Calculated properties

compound & space group & method & bulk modulus B [GPa] \\
\hline
TaW5 & Cmmm & r²SCAN & 300 \\